Pd5Si3 (space group #38) | r2SCAN | density 8.32 g/cm³ | energy above competing phases 64 meV/atom | cohesive energy 4.89 eV/atom | states at Fermi level 0.18 per eV per atom
Au3Rb3Zn4 (space group #11) | r2SCAN | density 6.15 g/cm³ | energy above competing phases 15 meV/atom | cohesive energy 2.07 eV/atom | states at Fermi level 0.27 per eV per atom